Calculated properties

Al<sub>4</sub>PtRh<sub>3</sub> (R-3m)
functional: GGA-PBEsol
theoretical band gap: 0.0 eV

C<sub>8</sub>H<sub>18</sub>P<sub>2</sub>O<sub>4</sub> (C2/m)
functional: HSE06+D3(BJ)
theoretical band gap: 5.5 eV

Mg2Cd5Se7 (R3m)
functional: r2SCANh
theoretical band gap: 2.0 eV

ZnIr<sub>4</sub>Ca<sub>2</sub>Si<sub>3</sub> (P-4m2)
functional: vdW-DF3-opt2
theoretical band gap: 0.0 eV

CsNaBi2Ti4O12 (Amm2)
functional: HSE
theoretical band gap: 4.2 eV

chromium molybdenum vanadium nitride (Cr<sub>2</sub>MoVN<sub>4</sub>) (P-6m2, #187), ε<sub>biax</sub> = -2.25% in the (0001) plane
functional: GGA-PBEsol
theoretical band gap: 0.0 eV

Pb<sub>4</sub>PdPtBa<sub>2</sub> (Amm2), keeping the Ba<sub>2</sub>PtPdSn<sub>4</sub> lattice
functional: MS-B86bl
theoretical band gap: 0.0 eV

C<sub>16</sub>H<sub>12</sub>N<sub>8</sub>O<sub>2</sub> (P-1)
functional: HSE06+D3
theoretical band gap: 3.1 eV

Cu<sub>5</sub>Mg<sub>5</sub>SrBa (Pmmm)
functional: AM05
theoretical band gap: 0.0 eV

TaRb<sub>2</sub>FrTe<sub>4</sub> (P-42c), P222 configuration, 33% heteroatomic pairs
functional: sX-LDA
theoretical band gap: 1.7 eV

Ca3CdNb2O9 (P-3m1)
functional: HSE
theoretical band gap: 4.3 eV

PtZrGe (Pnma), +1% (001) biaxial strain, out-of-plane dimension fixed
functional: AM05
theoretical band gap: 0.0 eV

Al<sub>2</sub>In<sub>3</sub>P<sub>3</sub>Sb<sub>2</sub> (Imm2), uniaxial strain ε = +1% along [100]
functional: evGW0@r2SCAN
theoretical band gap: 1.2 eV

bct-BN
functional: HSE
theoretical band gap: 6.1 eV
observed: BN (hexagonal, P63/mmc): band gap 5.96 eV

Ruddlesden–Popper Cr<sub>3</sub>Sr<sub>4</sub>O<sub>10</sub>
functional: mBEEF
remark: not the ground state
theoretical band gap: 0.0 eV

AlCuCr (I4mm)
functional: r²SCAN
remark: not the ground state; doubtful
theoretical band gap: 0.0 eV